First-principles data

(1 0 0)-oriented ScZr5N4 surface (space group C2/m, monoclinic) | r²SCAN | surface energy per unit area: 1.53 J m⁻²
(2 0 1)-oriented Hf2ZrGe2 surface (space group P4/mbm, tetragonal) | r²SCAN | work function φ: 4.14 eV
xenotime yttrium phosphate | r2SCAN0, of the electrons alone, at long wavelengths | birefringence: 0.088 | index of refraction (n): 1.707; vs expt.: size of the birefringence 0.096 (xenotime), refractive index 1.72
(1 1 5)-oriented Ti2AlGe3 surface (space group Amm2, orthorhombic) | r²SCAN | surface energy per unit area: 1.42 J m⁻²
(1 1 0)-oriented Fe2CoSn3 surface (space group Cmmm, orthorhombic) | r²SCAN | surface energy per unit area: 0.91 J m⁻²
Nb5Ge (space group Cmmm) | linear response in r2SCAN | electron-phonon coupling constant λ: 0.56
MgHgSnSiP4 (space group I-4), (121) surface | r²SCAN | surface energy per unit area: 0.79 J m⁻²
PrNi2Sn2 (space group I4/mmm) | r²SCAN | formation enthalpy: -0.50 eV atom⁻¹